According to PET-OMat-S (machine-learned potential), the Mn-Au-Ni-In compound MnAuNiIn (space group P4/nmm, tetragonal) has an energy relative to the ordered F-43m structure of 9.188 meV/atom.